First-principles data

| formula | case | method | remark | harmonic vibrational frequency (intensity-weighted average) [cm⁻¹] |
|---|---|---|---|---|
| OH-terminated α-cristobalite SiO2(101) with 4.9 single Si-OH groups per nm² | band of the Si-O stretch of OH bonded to Si (mixed with the bend of OH bonded to Si; motion of the slab's own bonds; 5 modes per cell) at the reacting site before the step O-H* + Hf(NEtMe)4 → O-Hf(NEtMe)3* + HNEtMe, cell covering 1.6 square nanometres | rev-vdW-DF2 | such values missed their lab check in r2SCAN+rVV10 | 894 |